{"compound": "In2Rb2As2O", "space_group": "C2/m", "method": "TASK", "average electron effective mass [m0]": 0.36}
{"compound": "InAuMg", "space_group": "F-43m", "method": "DFT-LDA", "atomic volume [Å^3/atom]": 21.5}
{"compound": "Zn4HgSeTe4", "space_group": "Cm", "system": "(001)-plane biaxial strain: +0.75%", "method": "GGA-PBEsol", "remark": "without LO-TO splitting", "highest optical phonon frequency at Γ [cm^-1]": 206}
{"compound": "MgCd2S2Te", "space_group": "P3m1", "system": "+3% biaxial strain in the (0001) plane", "method": "TASK", "calculated lowest direct band-gap energy E_dir [eV]": 1.740}
{"compound": "CuNb8", "space_group": "I4/mmm", "method": "r²SCAN", "remark": "without LO-TO splitting", "highest optical phonon frequency at Γ [cm^-1]": 212}
{"compound": "TiPt6Pd", "space_group": "P4/mmm", "system": "at 10 GPa", "method": "HSE", "lowest zone-center optical phonon frequency (negative if imaginary) [cm^-1]": 92.30}
{"compound": "VWN", "space_group": "P2/m", "method": "rVV10", "density of electronic states g(E) within roughly 0.2 eV on either side of the Fermi level [states/eV per atom]": 0.526}
{"compound": "MgCdInBi", "space_group": "Pmmm", "method": "MACE-MPA-0 (machine-learned potential)", "remark": "doubtful: it relaxed to a cell whose proportions differ from the given one's by over 8%", "incompressibility [GPa]": 43}